Ir5 cluster adsorbed on clean alpha-MoO3(010) (energetically preferred 3D or upright adsorption geometry) was studied in r2SCAN+rVV10, where its minimum Ir-Ir interatomic distance in the cluster equals 2.36 angstrom, its d_min(O_surf) equals 1.86 angstrom, its Bader net charge on the supported cluster (positive = electron-deficient) equals 1.47 e, its Hirshfeld-partitioned net spin moment on the supported cluster equals 1.0 μ_B and its adhesion energy relative to the free cluster frozen in its supported geometry (positive = bound) equals 7.48 eV. Within DD-PBE0 + transition-state theory with r2SCAN prefactors, interstitial H in amorphous In-Ga-Zn oxide (In:Ga:Zn = 2:1:1) (171-atom sample no. 2) (remark: a learned potential made the glass; the activation energy is too high, to judge by measurements) is found to have a log10 of the defect diffusivity in cm²/s, charge +1, 100 °C of -17.5, a log10 of the defect diffusivity in cm²/s, charge +1, 200 °C of -14.2, a log10 of the defect diffusivity in cm²/s, charge +1, 300 °C of -12.0 and a log10 of the defect diffusivity in cm²/s, charge +1, 400 °C of -10.5.